{"compound": "F-covered ZrN(100) at a coverage of 14.3 F atoms/nm², starting from the clean surface", "system": "lateral cell area of 0.84 nm²", "method": "r2SCAN+rVV10", "remark": "a rebuilt layer, which a real surface needn't reach; from a provisional projection; the slab may be too thin", "mean F-Zr ICOHP for added F bonded to 2 Zr [eV]": -3.79, "ICOBI_avg (F–Zr) for added F with 2 F–Zr bonds": 0.42}